Within DFT-HSE06, HfO5Y2 in Cmcm is found to have a theoretical electronic band gap of 5.80 eV.
Within linear response in PBEsol, B7ReTb3 in Cmcm is found to have a λ_e-ph of 0.57.